DFT results

IrRh2 in #164, ε_biax = -0.8% in the (0001) plane by PBE -> lattice strain perpendicular to the (0001) planes 0.441 %
GeSi9C2 in P3m1, +2.25% biaxial strain in the (0001) plane by PBE -> lattice strain perpendicular to the (0001) planes -0.849 %
RuCo3Si4 in #146, ε_biax = +2% in the (0001) plane by PBE -> lattice strain perpendicular to the (0001) planes -1.537 %
Hf2SSe3 in #164, ε_biax = +1% in the (0001) plane by PBE+D3(BJ) -> lattice strain perpendicular to the (0001) planes -0.407 %
beta-GaSe, ε_biax = +0.8% in the (0001) plane by PBE+D3(BJ) -> lattice strain perpendicular to the (0001) planes -0.453 %
InGa4AsSb4 in R3m, +2% biaxial strain in the (0001) plane by PBEsol -> lattice strain perpendicular to the (0001) planes -1.074 %
1T-HfS2 in P-3m1, -3% biaxial strain in the (0001) plane by PBE+D3(BJ) -> lattice strain perpendicular to the (0001) planes 1.049 %
paraelectric LiNbO3 in R-3c, -3% biaxial strain in the (0001) plane by LDA -> lattice strain perpendicular to the (0001) planes 2.591 %
HfTiSn3S5Se5 in #156, ε_biax = -0.75% in the (0001) plane by PBE+D3(BJ) -> lattice strain perpendicular to the (0001) planes 0.507 %
CuInSe2 in #156, ε_biax = -1% in the (0001) plane by PBEsol -> lattice strain perpendicular to the (0001) planes 0.676 %
21R-SiC in #160, ε_biax = -0.8% in the (0001) plane by PBE -> lattice strain perpendicular to the (0001) planes 0.156 %
wurtzite ZnTe, ε_biax = +0.5% in the (0001) plane by PBE -> lattice strain perpendicular to the (0001) planes -0.254 %